DFT results

r²SCAN+rVV10 run on β-Si3N4(0001) surface with 6.0 NH2 and 6.0 NH groups per nm², surface N atom (bonded to H and Si, and to Si of the adsorbate; donating an H bond to N; level with the adsorbate-free surface's top heavy atom) beside the adsorbed product of the step N-H* + SiI4 → N-SiI3* + HI, at a coverage of 0.67/nm² (remark: the product may have lower forms) finished: d(N–H) = 1.05 Å, d(N–Si) = 1.75 Å, N–Si bond length to the adsorbate = 1.67 Å, H···A contact length of the donated hydrogen bond (A = N) = 1.78 Å